DFT results

- substitutional Ru on the Al site at the Σ3 (112)[1-10] symmetric tilt grain boundary of CsCl-type NiAl, 1 solute atom per 0.80 nm²: DFT (r2SCAN) (remark: not checked against measurements; a lower, rearranged form isn't counted) solute segregation energy to the energetically preferred site from a substitutional site in bulk NiAl (negative if bound) -0.54 eV